Relaxed structures from a DFT study of a neutral P atom on C's site in H-covered 4H-SiC(11-20)

They can include metastable forms, forms that only their symmetry keeps from distorting, and reference structures, such as a clean host or a free molecule. Many lattices were held, and may come from another functional. Learned potentials proposed many of the starting structures, and made any amorphous part.

A slab (63 C, 32 H, 1 P and 64 Si atoms, net moment 1 μB), relaxed in r2SCAN+rVV10 with the first 32 atoms held:
160
Lattice="10.6518 0 0 0 10.0684 0 0 0 25" pbc="T T F"
H 2.848 2.021 6
H 8.174 2.021 6
H 1.073 4.538 6
H 6.399 4.538 6
H 4.253 7.055 6
H 9.579 7.055 6
H 0.702 9.572 6
H 6.028 9.572 6
H 0.509 2.25 6.335
H 5.835 2.25 6.335
H 4.06 4.767 6.335
H 9.386 4.767 6.335
H 1.266 7.284 6.335
H 6.592 7.284 6.335
H 3.041 9.801 6.335
H 8.367 9.801 6.335
Si 0 0 7.217
Si 5.326 0 7.217
C 0 1.89 7.217
C 5.326 1.89 7.217
Si 3.551 2.517 7.217
Si 8.877 2.517 7.217
C 3.551 4.407 7.217
C 8.877 4.407 7.217
Si 1.775 5.034 7.217
Si 7.101 5.034 7.217
C 1.775 6.924 7.217
C 7.101 6.924 7.217
Si 3.551 7.551 7.217
Si 8.877 7.551 7.217
C 3.551 9.441 7.217
C 8.877 9.441 7.217
Si 2.654 0.005 8.738
Si 7.979 0.004 8.738
C 2.662 1.896 8.743
C 7.987 1.895 8.742
Si 0.892 2.521 8.739
Si 6.218 2.522 8.739
C 0.892 4.402 8.744
C 6.217 4.402 8.742
Si 4.448 5.038 8.74
Si 9.774 5.038 8.738
C 4.439 6.929 8.742
C 9.765 6.929 8.741
Si 0.883 7.556 8.738
Si 6.208 7.556 8.738
C 0.884 9.437 8.743
C 6.209 9.437 8.743
Si 5.321 0.002 10.276
Si 10.647 0.002 10.276
C 0 1.894 10.275
C 5.326 1.895 10.276
Si 3.553 2.52 10.279
Si 8.878 2.519 10.278
C 3.554 4.406 10.277
C 8.88 4.406 10.273
Si 1.779 5.035 10.277
Si 7.105 5.035 10.274
C 1.774 6.928 10.273
C 7.1 6.928 10.272
Si 3.548 7.553 10.276
Si 8.874 7.553 10.275
C 3.546 9.441 10.274
C 8.873 9.44 10.273
Si 2.661 0.002 11.812
Si 7.986 0 11.811
C 2.664 1.896 11.816
C 7.988 1.894 11.814
Si 0.888 2.517 11.813
Si 6.213 2.518 11.816
C 0.889 4.404 11.812
C 6.214 4.405 11.805
Si 4.44 5.035 11.817
Si 9.764 5.033 11.812
C 4.437 6.929 11.812
C 9.763 6.927 11.81
Si 0.887 7.551 11.81
Si 6.212 7.552 11.809
C 0.886 9.439 11.811
C 6.211 9.439 11.81
Si 5.324 0.003 13.346
Si 10.65 -0.001 13.347
C 8.875 4.401 13.35
Si 1.776 5.034 13.348
Si 7.101 5.033 13.342
C 1.774 6.927 13.348
C 7.098 6.927 13.347
Si 8.874 7.547 13.347
Si 3.549 7.552 13.348
C 3.548 9.441 13.35
C 8.875 9.436 13.348
C 0 1.892 13.352
C 5.326 1.895 13.359
Si 3.552 2.522 13.356
Si 8.875 2.514 13.352
C 3.553 4.408 13.361
Si 2.66 0.011 14.884
C 2.669 1.905 14.898
C 7.987 1.889 14.891
Si 0.888 2.516 14.89
Si 6.217 2.52 14.899
C 0.888 4.401 14.882
C 6.21 4.401 14.868
Si 4.443 5.041 14.903
Si 9.762 5.025 14.888
C 4.433 6.933 14.888
C 9.761 6.918 14.881
Si 0.882 7.549 14.882
Si 6.209 7.551 14.882
C 0.888 9.438 14.881
C 6.21 9.438 14.88
Si 7.987 10.063 14.884
C 5.329 1.896 16.447
C 10.647 1.883 16.425
Si 3.56 2.532 16.444
Si 8.874 2.504 16.43
C 8.875 4.386 16.432
Si 1.77 5.037 16.418
Si 7.12 5.043 16.39
C 1.769 6.926 16.42
C 7.1 6.923 16.417
Si 8.873 7.541 16.414
Si 3.53 7.576 16.409
C 8.885 9.417 16.41
C 3.542 9.451 16.42
Si 5.317 10.063 16.413
Si 10.649 10.063 16.416
C 3.556 4.416 16.454
C 8 1.819 17.942
C 2.641 1.89 17.941
Si 0.886 2.524 17.945
C 0.849 4.383 17.911
C 9.773 6.909 17.928
C 4.421 6.978 17.929
Si 6.199 7.546 17.937
Si 0.873 7.552 17.946
C 0.911 9.416 17.922
C 6.245 9.4 17.898
Si 8.003 10.022 17.941
Si 2.654 0.017 17.95
Si 6.216 2.326 18.043
Si 9.758 5.035 17.96
Si 4.258 5.127 18.052
P 6.297 4.456 18.595
H 8.504 2.188 18.845
H 1.35 4.729 18.826
H 9.259 7.279 18.825
H 3.945 7.418 18.817
H 5.741 9.722 18.819
H 0.394 9.767 18.828
H 3.139 2.254 18.851
H 5.532 1.691 19.206
H 0.199 2.057 19.186
H 9.12 4.557 19.217
H 3.387 4.772 19.206
H 1.565 7.079 19.181
H 6.872 7.125 19.199
H 8.669 9.53 19.18
H 3.347 9.621 19.185
H 6.132 4.307 20.094

A slab (63 C, 32 H, 1 P and 64 Si atoms, net moment 1 μB), relaxed in r2SCAN+rVV10 with the first 32 atoms held:
160
Lattice="10.6518 0 0 0 10.0684 0 0 0 25" pbc="T T F"
H 2.848 2.021 6
H 8.174 2.021 6
H 1.073 4.538 6
H 6.399 4.538 6
H 4.253 7.055 6
H 9.579 7.055 6
H 0.702 9.572 6
H 6.028 9.572 6
H 0.509 2.25 6.335
H 5.835 2.25 6.335
H 4.06 4.767 6.335
H 9.386 4.767 6.335
H 1.266 7.284 6.335
H 6.592 7.284 6.335
H 3.041 9.801 6.335
H 8.367 9.801 6.335
Si 0 0 7.217
Si 5.326 0 7.217
C 0 1.89 7.217
C 5.326 1.89 7.217
Si 3.551 2.517 7.217
Si 8.877 2.517 7.217
C 3.551 4.407 7.217
C 8.877 4.407 7.217
Si 1.775 5.034 7.217
Si 7.101 5.034 7.217
C 1.775 6.924 7.217
C 7.101 6.924 7.217
Si 3.551 7.551 7.217
Si 8.877 7.551 7.217
C 3.551 9.441 7.217
C 8.877 9.441 7.217
Si 2.654 0.005 8.738
Si 7.98 0.004 8.738
C 2.662 1.895 8.742
C 7.988 1.895 8.742
Si 0.892 2.521 8.738
Si 6.218 2.521 8.739
C 0.892 4.402 8.744
C 6.218 4.402 8.745
Si 4.448 5.039 8.739
Si 9.774 5.038 8.739
C 4.44 6.929 8.739
C 9.765 6.929 8.742
Si 0.883 7.556 8.738
Si 6.209 7.555 8.739
C 0.884 9.437 8.743
C 6.21 9.436 8.744
Si 5.323 0.001 10.277
Si 10.649 0.001 10.276
C 0.001 1.894 10.273
C 5.327 1.894 10.275
Si 3.554 2.519 10.276
Si 8.879 2.519 10.276
C 3.555 4.406 10.275
C 8.88 4.406 10.274
Si 1.78 5.035 10.277
Si 7.105 5.036 10.279
C 1.775 6.928 10.272
C 7.101 6.929 10.276
Si 3.549 7.553 10.272
Si 8.874 7.553 10.276
C 3.548 9.44 10.272
C 8.874 9.44 10.273
Si 2.664 0.001 11.81
Si 7.989 0.001 11.812
C 2.665 1.895 11.81
C 7.99 1.894 11.811
Si 0.889 2.517 11.811
Si 6.215 2.517 11.813
C 0.89 4.404 11.813
C 6.216 4.405 11.815
Si 4.44 5.036 11.815
Si 9.766 5.035 11.813
C 4.439 6.928 11.804
C 9.763 6.928 11.811
Si 0.888 7.551 11.81
Si 6.213 7.55 11.815
C 0.888 9.439 11.81
C 6.214 9.438 11.813
Si 0.003 -0.001 13.348
C 0.002 1.893 13.349
Si 3.554 2.519 13.347
Si 8.878 2.516 13.348
C 1.774 6.927 13.347
Si 3.549 7.552 13.338
Si 8.874 7.551 13.348
C 3.553 9.438 13.347
C 8.878 9.438 13.349
C 5.329 1.893 13.352
C 3.554 4.405 13.357
C 8.878 4.404 13.352
Si 1.778 5.034 13.35
Si 7.102 5.034 13.355
C 7.099 6.928 13.359
Si 5.329 10.067 13.351
Si 2.667 0.002 14.882
Si 7.993 0 14.886
C 2.667 1.895 14.878
C 7.992 1.894 14.885
Si 0.893 2.517 14.884
Si 6.217 2.516 14.889
C 0.892 4.405 14.888
C 6.216 4.405 14.895
Si 4.443 5.037 14.898
Si 9.766 5.035 14.887
C 4.438 6.926 14.868
C 9.758 6.928 14.883
Si 0.884 7.55 14.883
Si 6.207 7.55 14.899
C 0.893 9.437 14.882
C 6.217 9.435 14.889
C 0.004 1.888 16.419
C 5.33 1.884 16.428
Si 3.555 2.507 16.416
Si 8.893 2.526 16.413
C 3.555 4.399 16.439
C 8.878 4.406 16.425
Si 1.783 5.033 16.428
Si 7.103 5.03 16.436
C 1.769 6.92 16.421
Si 3.52 7.578 16.38
Si 8.873 7.554 16.42
C 3.557 9.449 16.424
C 8.887 9.435 16.42
Si 0.006 10.066 16.419
Si 5.332 10.063 16.425
C 7.087 6.923 16.451
Si 8.021 0.026 17.947
C 2.639 1.876 17.915
C 8.005 1.887 17.925
Si 0.895 2.519 17.942
Si 6.248 2.49 17.948
C 6.212 4.348 17.938
C 0.864 4.383 17.927
Si 9.772 5.048 17.949
C 9.784 6.917 17.917
C 0.921 9.411 17.923
C 6.274 9.449 17.93
Si 2.663 0.009 17.955
Si 4.425 4.847 18.041
Si 0.883 7.55 17.953
Si 6.339 7.598 18.04
P 4.265 6.992 18.567
H 3.147 2.232 18.818
H 8.507 2.271 18.822
H 1.375 4.729 18.838
H 9.29 7.286 18.824
H 0.408 9.761 18.83
H 5.766 9.801 18.839
H 6.713 4.696 18.854
H 0.208 2.045 19.18
H 5.565 2.014 19.185
H 3.808 4.146 19.203
H 9.084 4.587 19.189
H 1.511 7.07 19.215
H 7.177 7.187 19.206
H 8.703 9.621 19.184
H 3.354 9.668 19.207
H 4.411 6.806 20.071

A slab (63 C, 32 H, 1 P and 64 Si atoms, net moment 1 μB), relaxed in r2SCAN+rVV10 with the first 32 atoms held:
160
Lattice="10.6518 0 0 0 10.0684 0 0 0 25" pbc="T T F"
H 2.848 2.021 6
H 8.174 2.021 6
H 1.073 4.538 6
H 6.399 4.538 6
H 4.253 7.055 6
H 9.579 7.055 6
H 0.702 9.572 6
H 6.028 9.572 6
H 0.509 2.25 6.335
H 5.835 2.25 6.335
H 4.06 4.767 6.335
H 9.386 4.767 6.335
H 1.266 7.284 6.335
H 6.592 7.284 6.335
H 3.041 9.801 6.335
H 8.367 9.801 6.335
Si 0 0 7.217
Si 5.326 0 7.217
C 0 1.89 7.217
C 5.326 1.89 7.217
Si 3.551 2.517 7.217
Si 8.877 2.517 7.217
C 3.551 4.407 7.217
C 8.877 4.407 7.217
Si 1.775 5.034 7.217
Si 7.101 5.034 7.217
C 1.775 6.924 7.217
C 7.101 6.924 7.217
Si 3.551 7.551 7.217
Si 8.877 7.551 7.217
C 3.551 9.441 7.217
C 8.877 9.441 7.217
Si 2.653 0.004 8.739
Si 7.98 0.005 8.74
C 2.662 1.894 8.743
C 7.988 1.895 8.743
Si 0.892 2.522 8.74
Si 6.218 2.522 8.74
C 0.891 4.403 8.744
C 6.218 4.403 8.742
Si 4.448 5.039 8.733
Si 9.773 5.038 8.739
C 4.439 6.93 8.742
C 9.764 6.929 8.743
Si 0.882 7.555 8.74
Si 6.209 7.556 8.739
C 0.883 9.437 8.745
C 6.209 9.437 8.745
Si 5.321 0.002 10.279
Si 10.647 0.002 10.279
C 0.001 1.895 10.278
C 5.326 1.894 10.277
Si 3.553 2.52 10.277
Si 8.879 2.52 10.279
C 3.554 4.405 10.259
C 8.881 4.406 10.274
Si 1.78 5.035 10.277
Si 7.105 5.035 10.276
C 1.774 6.929 10.277
C 7.1 6.928 10.275
Si 3.547 7.554 10.277
Si 8.874 7.553 10.278
C 3.546 9.441 10.277
C 8.872 9.44 10.276
Si 2.66 0.003 11.815
Si 7.986 0.001 11.815
C 2.664 1.895 11.817
C 7.989 1.894 11.815
Si 0.889 2.519 11.818
Si 6.213 2.518 11.816
C 0.892 4.406 11.817
C 6.215 4.405 11.81
Si 4.438 5.033 11.791
Si 9.768 5.035 11.812
C 4.435 6.927 11.813
C 9.763 6.929 11.815
Si 0.886 7.551 11.817
Si 6.212 7.55 11.814
C 0.886 9.439 11.816
C 6.211 9.439 11.816
C 3.549 4.402 13.321
C 8.879 4.402 13.344
Si 7.113 5.032 13.344
Si 10.651 0.002 13.352
C 0.002 1.895 13.358
C 5.326 1.893 13.358
Si 3.553 2.513 13.356
Si 8.876 2.516 13.353
Si 1.774 5.038 13.358
C 1.772 6.93 13.362
C 7.1 6.926 13.351
Si 3.547 7.557 13.351
Si 8.874 7.552 13.352
C 3.549 9.438 13.352
C 8.875 9.44 13.354
Si 5.326 10.067 13.356
Si 4.504 5.078 14.784
Si 7.989 0.003 14.893
C 2.657 1.865 14.89
C 7.989 1.894 14.891
Si 0.883 2.509 14.903
Si 6.213 2.513 14.897
C 0.864 4.401 14.89
C 6.24 4.402 14.881
Si 9.738 5.034 14.889
C 4.44 6.948 14.885
C 9.754 6.927 14.892
Si 0.874 7.558 14.895
Si 6.215 7.557 14.89
C 0.88 9.436 14.891
C 6.216 9.437 14.888
Si 2.658 10.037 14.894
C 5.352 1.855 16.448
C 10.641 1.885 16.435
Si 8.871 2.528 16.428
C 8.856 4.407 16.434
C 1.742 6.948 16.449
C 7.09 6.932 16.429
Si 8.858 7.554 16.427
C 8.874 9.437 16.431
Si 5.343 10.041 16.44
Si 10.639 10.064 16.427
Si 3.557 2.321 16.457
Si 7.079 5.045 16.455
Si 1.604 5.086 16.464
Si 3.559 7.511 16.475
C 3.553 9.412 16.451
P 3.653 4.457 16.689
C 7.976 1.896 17.942
C 9.749 6.913 17.946
C 0.883 9.407 17.94
C 6.269 9.435 17.942
Si 8.002 0.029 17.961
C 2.613 1.814 17.978
Si 0.869 2.498 17.97
Si 6.223 2.541 17.984
C 0.781 4.365 17.978
C 6.29 4.412 18.038
Si 9.703 5.041 17.99
C 4.48 7.002 18.047
Si 0.843 7.557 17.976
Si 6.239 7.583 17.971
Si 2.636 10.022 17.989
Si 4.675 5.212 18.661
H 3.147 2.217 18.849
H 8.497 2.269 18.833
H 7.033 4.602 18.831
H 9.236 7.298 18.838
H 0.375 9.778 18.842
H 5.744 9.781 18.845
H 1.332 4.729 18.858
H 4.037 7.56 18.886
H 0.179 2.017 19.202
H 5.526 2.05 19.21
H 9.008 4.599 19.23
H 1.541 7.079 19.205
H 6.96 7.1 19.185
H 3.315 9.55 19.227
H 8.697 9.631 19.195
H 4.907 5.368 20.157

A slab (63 C, 32 H, 1 P and 64 Si atoms, net moment 1 μB), relaxed in r2SCAN+rVV10 with the first 32 atoms held:
160
Lattice="10.6518 0 0 0 10.0684 0 0 0 25" pbc="T T F"
H 2.848 2.021 6
H 8.174 2.021 6
H 1.073 4.538 6
H 6.399 4.538 6
H 4.253 7.055 6
H 9.579 7.055 6
H 0.702 9.572 6
H 6.028 9.572 6
H 0.509 2.25 6.335
H 5.835 2.25 6.335
H 4.06 4.767 6.335
H 9.386 4.767 6.335
H 1.266 7.284 6.335
H 6.592 7.284 6.335
H 3.041 9.801 6.335
H 8.367 9.801 6.335
Si 0 0 7.217
Si 5.326 0 7.217
C 0 1.89 7.217
C 5.326 1.89 7.217
Si 3.551 2.517 7.217
Si 8.877 2.517 7.217
C 3.551 4.407 7.217
C 8.877 4.407 7.217
Si 1.775 5.034 7.217
Si 7.101 5.034 7.217
C 1.775 6.924 7.217
C 7.101 6.924 7.217
Si 3.551 7.551 7.217
Si 8.877 7.551 7.217
C 3.551 9.441 7.217
C 8.877 9.441 7.217
Si 2.654 0.005 8.74
Si 7.98 0.005 8.739
C 2.663 1.896 8.745
C 7.988 1.896 8.743
Si 0.892 2.522 8.739
Si 6.218 2.522 8.74
C 0.892 4.402 8.745
C 6.218 4.403 8.745
Si 4.448 5.039 8.741
Si 9.774 5.039 8.74
C 4.44 6.93 8.743
C 9.765 6.93 8.741
Si 0.882 7.558 8.732
Si 6.209 7.556 8.739
C 0.884 9.438 8.742
C 6.21 9.438 8.745
Si 5.322 0.003 10.28
Si 10.649 0.004 10.275
C 0.002 1.897 10.275
C 5.327 1.895 10.278
Si 3.554 2.52 10.281
Si 8.879 2.52 10.278
C 3.554 4.408 10.279
C 8.88 4.407 10.277
Si 1.779 5.038 10.278
Si 7.105 5.037 10.279
C 1.775 6.93 10.26
C 7.1 6.93 10.275
Si 3.548 7.555 10.277
Si 8.873 7.555 10.276
C 3.548 9.442 10.277
C 8.874 9.442 10.274
Si 2.664 0.003 11.818
Si 7.988 0.003 11.814
C 2.666 1.897 11.82
C 7.99 1.896 11.814
Si 0.89 2.521 11.813
Si 6.215 2.518 11.816
C 0.891 4.407 11.816
C 6.215 4.406 11.817
Si 4.44 5.038 11.819
Si 9.766 5.036 11.816
C 4.435 6.931 11.816
C 9.764 6.93 11.809
Si 0.887 7.555 11.79
Si 6.21 7.554 11.812
C 0.888 9.443 11.81
C 6.213 9.441 11.816
Si 10.647 0.015 13.342
C -0.001 1.898 13.346
C 1.775 6.929 13.321
C 7.098 6.929 13.346
Si 8.865 7.553 13.342
C 8.877 9.441 13.35
Si 5.332 0.002 13.358
C 5.331 1.896 13.36
Si 3.554 2.518 13.361
Si 8.877 2.52 13.353
C 3.554 4.409 13.363
C 8.879 4.406 13.357
Si 1.777 5.034 13.357
Si 7.102 5.036 13.354
Si 3.551 7.554 13.357
C 3.555 9.439 13.36
Si 0.825 7.603 14.785
Si 2.671 0 14.898
Si 8 0 14.895
C 2.673 1.891 14.902
C 7.999 1.895 14.894
Si 0.888 2.493 14.892
Si 6.226 2.521 14.896
C 0.886 4.38 14.887
C 6.219 4.408 14.895
Si 4.442 5.031 14.904
Si 9.767 5.033 14.898
C 4.456 6.93 14.893
C 9.741 6.928 14.877
Si 6.237 7.554 14.892
C 6.222 9.441 14.896
C 0.883 9.468 14.879
Si 5.352 0.022 16.44
C 0.004 1.88 16.437
C 5.349 1.897 16.44
Si 3.573 2.496 16.446
Si 8.893 2.522 16.43
C 3.571 4.375 16.449
C 8.886 4.405 16.438
Si 7.119 5.038 16.43
C 7.119 6.926 16.434
C 8.886 9.432 16.432
C 3.579 9.474 16.45
Si 10.651 10.055 16.449
Si 1.77 4.861 16.462
Si 3.707 7.621 16.459
Si 8.894 7.552 16.452
P 1.654 7.01 16.709
C 7.991 1.887 17.941
C 6.207 4.386 17.936
C 6.265 9.426 17.94
Si 8.01 0.015 17.964
C 2.65 1.874 17.957
Si 0.88 2.477 17.99
Si 6.242 2.526 17.963
C 0.839 4.319 17.98
Si 4.466 5.048 17.969
Si 9.764 5.038 17.987
C 4.532 6.92 17.97
C 9.652 6.916 18.049
Si 6.266 7.564 17.98
C 0.853 9.522 18.033
Si 2.648 10.067 17.99
Si 0.567 7.768 18.685
H 0.413 0.085 18.824
H 8.502 2.259 18.838
H 6.722 4.741 18.841
H 8.894 7.106 18.824
H 3.977 7.295 18.841
H 3.156 2.252 18.856
H 1.382 4.706 18.856
H 5.751 9.77 18.85
H 0.192 2.005 19.226
H 5.547 2.055 19.197
H 9.074 4.517 19.202
H 3.772 4.6 19.209
H 6.951 7.112 19.224
H 3.349 9.585 19.215
H 8.704 9.613 19.198
H 0.343 7.961 20.176

A slab (63 C, 32 H, 1 P and 64 Si atoms, net moment 1 μB), relaxed in r2SCAN+rVV10 with the first 32 atoms held:
160
Lattice="10.6518 0 0 0 10.0684 0 0 0 25" pbc="T T F"
H 2.848 2.021 6
H 8.174 2.021 6
H 1.073 4.538 6
H 6.399 4.538 6
H 4.253 7.055 6
H 9.579 7.055 6
H 0.702 9.572 6
H 6.028 9.572 6
H 0.509 2.25 6.335
H 5.835 2.25 6.335
H 4.06 4.767 6.335
H 9.386 4.767 6.335
H 1.266 7.284 6.335
H 6.592 7.284 6.335
H 3.041 9.801 6.335
H 8.367 9.801 6.335
Si 0 0 7.217
Si 5.326 0 7.217
C 0 1.89 7.217
C 5.326 1.89 7.217
Si 3.551 2.517 7.217
Si 8.877 2.517 7.217
C 3.551 4.407 7.217
C 8.877 4.407 7.217
Si 1.775 5.034 7.217
Si 7.101 5.034 7.217
C 1.775 6.924 7.217
C 7.101 6.924 7.217
Si 3.551 7.551 7.217
Si 8.877 7.551 7.217
C 3.551 9.441 7.217
C 8.877 9.441 7.217
Si 2.654 0.006 8.74
Si 7.98 0.005 8.74
C 2.664 1.896 8.746
C 7.988 1.894 8.744
Si 0.893 2.523 8.741
Si 6.22 2.521 8.737
C 0.894 4.403 8.743
C 6.217 4.401 8.733
Si 4.447 5.039 8.737
Si 9.777 5.034 8.736
C 4.439 6.93 8.745
C 9.765 6.928 8.744
Si 0.883 7.555 8.74
Si 6.207 7.557 8.736
C 0.883 9.437 8.747
C 6.209 9.437 8.745
Si 5.321 0.005 10.276
Si 10.648 0.003 10.281
C 0.002 1.894 10.279
C 5.33 1.895 10.277
Si 3.556 2.525 10.285
Si 8.881 2.52 10.278
C 3.556 4.409 10.272
C 8.882 4.404 10.27
Si 1.784 5.035 10.275
Si 7.109 5.034 10.257
C 1.775 6.929 10.279
C 7.099 6.927 10.273
Si 3.548 7.552 10.28
Si 8.874 7.552 10.279
C 3.548 9.44 10.279
C 8.873 9.439 10.28
Si 2.659 0.005 11.814
Si 7.992 0.002 11.82
C 2.664 1.894 11.818
C 7.994 1.895 11.824
Si 0.89 2.518 11.816
Si 6.214 2.511 11.817
C 0.891 4.404 11.807
C 6.212 4.399 11.781
Si 4.434 5.028 11.815
Si 9.779 5.035 11.8
C 4.435 6.928 11.826
C 9.765 6.928 11.818
Si 0.886 7.553 11.815
Si 6.21 7.56 11.804
C 0.887 9.44 11.819
C 6.214 9.437 11.812
Si 7.229 5.111 13.155
C 5.317 1.846 13.347
C 3.512 4.397 13.338
C 7.113 6.962 13.345
Si 5.317 10.03 13.347
Si 0.01 0.004 13.36
C 0.011 1.893 13.363
Si 3.546 2.51 13.356
Si 8.89 2.513 13.367
C 8.924 4.4 13.351
Si 1.747 5.035 13.362
C 1.76 6.928 13.364
Si 3.53 7.562 13.352
Si 8.894 7.56 13.359
C 3.537 9.438 13.361
C 8.888 9.437 13.361
Si 2.659 0.003 14.905
C 8.024 1.849 14.914
C 2.662 1.897 14.908
Si 6.217 2.255 14.914
Si 0.877 2.524 14.908
C 0.884 4.406 14.917
Si 9.765 5.022 14.924
Si 4.169 5.115 14.915
C 9.752 6.925 14.917
C 4.4 6.963 14.911
Si 0.879 7.547 14.909
Si 6.212 7.525 14.918
C 0.886 9.437 14.906
C 6.214 9.422 14.914
Si 8.014 10.032 14.909
P 6.219 4.406 14.95
Si 0.005 0.005 16.446
C 5.309 1.844 16.484
C 0.005 1.89 16.457
Si 3.544 2.513 16.454
Si 8.894 2.52 16.453
C 3.51 4.394 16.5
C 8.926 4.403 16.515
Si 1.752 5.033 16.464
C 1.763 6.923 16.457
C 7.115 6.958 16.506
Si 3.523 7.568 16.457
Si 8.891 7.564 16.467
C 3.536 9.437 16.456
C 8.889 9.434 16.461
Si 5.308 10.032 16.469
Si 7.231 5.112 16.742
Si 2.655 0.016 17.984
Si 7.989 0.013 17.979
C 2.643 1.883 17.967
C 7.97 1.884 17.959
Si 0.893 2.518 17.985
Si 6.212 2.502 17.996
C 0.878 4.381 17.995
Si 4.422 5.048 18.007
Si 9.807 5.049 18.042
C 4.447 6.924 17.96
C 9.792 6.922 17.982
Si 0.887 7.564 17.985
Si 6.195 7.576 18.016
C 0.914 9.423 17.953
C 6.238 9.425 17.976
C 6.177 4.376 18.09
H 3.155 2.256 18.864
H 8.48 2.256 18.859
H 1.437 4.709 18.884
H 3.928 7.291 18.857
H 9.283 7.306 18.877
H 0.393 9.775 18.856
H 5.727 9.804 18.872
H 6.567 4.634 19.087
H 0.198 2.037 19.217
H 5.531 2.009 19.229
H 1.589 7.096 19.217
H 3.348 9.61 19.217
H 8.677 9.616 19.218
H 3.722 4.612 19.25
H 9.103 4.596 19.278
H 6.869 7.087 19.255

A slab (63 C, 32 H, 1 P and 64 Si atoms, net moment 1 μB), relaxed in r2SCAN+rVV10 with the first 32 atoms held:
160
Lattice="10.6518 0 0 0 10.0684 0 0 0 25" pbc="T T F"
H 2.848 2.021 6
H 8.174 2.021 6
H 1.073 4.538 6
H 6.399 4.538 6
H 4.253 7.055 6
H 9.579 7.055 6
H 0.702 9.572 6
H 6.028 9.572 6
H 0.509 2.25 6.335
H 5.835 2.25 6.335
H 4.06 4.767 6.335
H 9.386 4.767 6.335
H 1.266 7.284 6.335
H 6.592 7.284 6.335
H 3.041 9.801 6.335
H 8.367 9.801 6.335
Si 0 0 7.217
Si 5.326 0 7.217
C 0 1.89 7.217
C 5.326 1.89 7.217
Si 3.551 2.517 7.217
Si 8.877 2.517 7.217
C 3.551 4.407 7.217
C 8.877 4.407 7.217
Si 1.775 5.034 7.217
Si 7.101 5.034 7.217
C 1.775 6.924 7.217
C 7.101 6.924 7.217
Si 3.551 7.551 7.217
Si 8.877 7.551 7.217
C 3.551 9.441 7.217
C 8.877 9.441 7.217
Si 2.654 0.006 8.736
Si 7.98 0.002 8.739
C 2.662 1.896 8.742
C 7.989 1.895 8.745
Si 0.892 2.521 8.74
Si 6.22 2.519 8.74
C 0.892 4.401 8.745
C 6.219 4.401 8.746
Si 4.45 5.038 8.737
Si 9.774 5.039 8.74
C 4.443 6.927 8.73
C 9.764 6.929 8.742
Si 0.88 7.556 8.736
Si 6.212 7.558 8.736
C 0.883 9.438 8.745
C 6.211 9.437 8.744
Si 3.547 7.555 10.249
Si 5.327 0 10.28
Si 10.644 0.002 10.281
C 0.001 1.895 10.278
C 5.329 1.892 10.278
Si 3.556 2.519 10.275
Si 8.88 2.519 10.281
C 3.556 4.405 10.276
C 8.881 4.406 10.279
Si 1.78 5.036 10.278
Si 7.107 5.037 10.279
C 1.776 6.928 10.269
C 7.098 6.928 10.272
Si 8.871 7.554 10.278
C 3.551 9.441 10.27
C 8.872 9.439 10.274
Si 2.652 0.015 11.795
Si 8.002 0.002 11.819
C 2.66 1.894 11.805
C 7.996 1.895 11.821
Si 0.889 2.519 11.815
Si 6.22 2.513 11.816
C 0.892 4.405 11.818
C 6.218 4.401 11.818
Si 4.443 5.025 11.814
Si 9.767 5.039 11.818
C 4.438 6.925 11.781
C 9.764 6.929 11.808
Si 6.222 7.549 11.813
Si 0.866 7.552 11.797
C 0.889 9.439 11.812
C 6.219 9.436 11.822
Si 3.449 7.629 13.184
Si 3.55 2.479 13.348
C 3.546 4.36 13.345
C 1.743 6.926 13.344
C 7.144 6.904 13.313
C 8.901 9.448 13.344
C 3.538 9.476 13.343
Si 0.012 0.003 13.353
Si 5.333 0.001 13.36
C 0.019 1.896 13.363
C 5.336 1.887 13.357
Si 8.891 2.51 13.362
C 8.891 4.399 13.362
Si 1.776 5.027 13.357
Si 7.115 5.019 13.355
Si 8.898 7.566 13.375
C 2.676 1.884 14.912
C 8.025 1.876 14.901
Si 0.903 2.515 14.904
Si 6.251 2.468 14.902
C 6.252 4.349 14.902
C 0.905 4.406 14.906
Si 4.451 4.806 14.909
Si 9.779 5.032 14.902
C 9.791 6.917 14.905
P 4.504 6.963 14.943
Si 0.894 7.553 14.914
Si 6.593 7.683 14.908
C 0.895 9.437 14.909
C 6.224 9.503 14.905
Si 8.028 10.037 14.904
Si 2.665 10.064 14.918
C 0.016 1.894 16.445
Si 8.897 2.516 16.433
C 8.892 4.397 16.442
Si 7.124 5.018 16.443
Si 8.895 7.568 16.43
Si 0.008 0.007 16.454
Si 5.328 0 16.451
C 5.332 1.882 16.452
Si 3.554 2.487 16.468
C 3.545 4.363 16.477
Si 1.779 5.032 16.454
C 1.739 6.927 16.498
C 7.152 6.897 16.503
C 8.905 9.444 16.465
C 3.536 9.476 16.506
Si 3.439 7.636 16.703
C 7.984 1.884 17.944
C 6.199 4.374 17.945
C 6.256 9.409 17.945
Si 2.642 0.044 18.032
Si 8.004 0.013 17.974
C 2.637 1.9 17.99
Si 0.885 2.531 17.976
Si 6.232 2.513 17.968
C 0.858 4.39 17.952
Si 4.454 5.023 17.993
Si 9.766 5.052 17.973
C 9.768 6.922 17.975
Si 6.232 7.548 17.992
Si 0.842 7.568 18.021
C 0.907 9.431 17.976
C 4.461 6.908 18.076
H 8.491 2.257 18.843
H 6.719 4.723 18.849
H 9.21 7.28 18.85
H 3.144 2.297 18.879
H 1.374 4.74 18.859
H 0.37 9.79 18.867
H 5.741 9.758 18.854
H 4.059 7.207 19.053
H 5.547 2.041 19.209
H 0.184 2.057 19.206
H 3.771 4.527 19.222
H 9.075 4.573 19.205
H 1.557 7.102 19.248
H 6.922 7.093 19.235
H 8.676 9.621 19.223
H 3.34 9.638 19.263
